When Sc_{Y} in YAl3N4 (Cm) (an ordered alloy) is calculated with r2SCAN, the Bader charge of the Sc atom (defect charge 0) is 1.86 e.
We ran r2SCAN+rVV10 on a top Sc atom (originally bonded to 5 F) carrying 3 OiPr (the surface has 3 F fewer) on ScF3(100), fivefold site (1.62 nm² cell) (remark: a state may be metastable; includes a rearrangement of the surface) and found that its Bader charge of the Sc atom is 2.16 e, its total Bader charge of the ligands is -1.89 e, its outward displacement of the Sc atom is 1.96 Å, its length of the Sc atom's shortest bond to the surface is 2.12 Å and its number of the Sc atom's remaining bonds to the surface is 2.